Simulation summary

[r2SCAN+rVV10] bare TiN(100), H2O adsorbed on a full inhibitor layer of butanal (bound by butanal → C4H7O* + ½ H2; 5.6 per nm²), 1.78 nm² cell (remark: includes a rearrangement of the surface): shortest O–Ti distance between the molecule and the surface (O in the molecule, Ti in the surface) = 2.14 Å, shortest H–O distance between the molecule and the surface (H in the molecule, O in the surface) = 1.61 Å, percentage elongation of the most stretched O-H bond of the adsorbate = 5 %, net Bader charge of the adsorbed molecule = -0.02 e